| Formula | Space group | Case | Functional | Remark | Result |
|---|---|---|---|---|---|
| In2CTe | R3m | (11-20) surface, film thickness 3.9 Å | WC | - | computed minimum direct band gap 1.304 eV |
| β-ZrSi | Cmcm | (110) surface, 14.0 Å film | LDA | - | density of states N(E) averaged over approximately E_F ± 0.2 eV 0.624 states/eV per atom |
| Sr2HfZrO6 | I4/m | - | PBE0@PBE | - | computed band gap 6.48 eV |
| TiGeO4 | Cmmm | neutral O vacancy (next to 2 Ge and 1 Ti), 24-atom cell, from the pure elements | SevenNet-0 (machine-learned potential) | - | formation energy E_f 4.33 eV |
| ordered WS1.5Se0.5 | P3m1 | substitutional phosphorus impurity at the sulfur site (site 3 of 3), site fraction 1/12 | r2SCAN | doubtful: it includes the strain energy of another functional's geometry | ΔE_sub 1.74 eV |
| Co2HfSi2 | I4/mmm | substitutional ruthenium impurity at the cobalt site, site fraction 1/10 | PBEsol | - | ΔE_sub 0.36 eV |
| RhCo2 | - | (001) slab, approximately 12 Å thick, {110} in cubic notation, with ruthenium replacing the outermost cobalt | PBEsol | - | total magnetic moment per atom 0.83 μ_B/atom |
| ordered KCl0.5Br0.5 | P4/mmm | (110) surface, film thickness 9.8 Å | PBE | - | electron affinity χ 1.51 eV |
| beta-InSe | P63/mmc | sheet, 1 layer | PBE+D3(BJ) | - | E_vac − E_VBM 5.99 eV |
| Mn3O4 | I41/amd | S substituting for O, 1 in 16 | RPBE | not the ground state; doubtful: it includes the strain energy of another functional's geometry | ΔE_sub 2.48 eV |
| HfSeS | P3m1 | ultrathin sheet, 3-layer | PBE+D3(BJ) | - | computed minimum direct band gap 1.481 eV |
| Mg4OF6 | P42/nmc | - | LDA | - | CBM effective mass 0.46 m₀ |
| NbW3S8 | Pmm2 | - | r2SCAN+D3(BJ)-ATM+SOC | - | density of states N(E) averaged over approximately E_F ± 0.4 eV 0.210 states/eV per atom |
| Si-III | - | (001) surface, hydrogen-terminated film, 10.0 Å thick | r2SCAN | - | electron affinity χ 3.79 eV |
| ZrSn2Se6 | - | ultrathin sheet | r2SCAN | - | electron affinity χ 5.61 eV |
| Li6VBr2Cl6 | Fm-3m | - | r2SCAN | - | CBM effective mass 1.55 m₀ |
| NbTi | Cmmm | - | r2SCAN | - | density of states N(E) averaged over approximately E_F ± 0.2 eV 1.533 states/eV per atom; mean carrier speed at the Fermi energy 3.802 10⁵ m/s |
| BaSrTi2O6 | R3m | substitutional bismuth impurity at the titanium site (site 2 of 2), with 25% bismuth | RPBE | doubtful | net spin magnetic moment per cell 0.440 μB; largest atomic spin magnetic moment 0.083 μB |
| LiPt6Zn | P4/mmm | - | PBEsol | - | density of states N(E) averaged over approximately E_F ± 0.4 eV 0.691 states/eV per atom |
| Hf2ZrTiCl16 | P1 | - | HSE06 | doubtful: it includes the strain energy of another functional's geometry | alloy formation enthalpy from the P-1 parent compounds HfZrCl8 and HfTiCl8 0.500 meV per atom |
| Hf2Sn2S3Se5 | Cm | ultrathin sheet, 1 layer thick | r2SCAN+D3(BJ) | - | harmonic mean of the directional hole effective masses 0.344 m₀ |
| WZ AlAs | - | (11-20) surface, film thickness 16.2 Å | PET-OMat-S (machine-learned potential) | - | surface energy γ 0.63 J m⁻² |
| NbS2 | P-3m1 | ultrathin sheet, 2-layer | PBE+D3(BJ) | - | workfunction 5.37 eV |
| Li2BiAsO6 | R3 | - | PBE | - | relative permittivity ε_r (electronic contribution, averaged over directions) 4.536; directionally averaged long-wavelength refractive index 2.130 |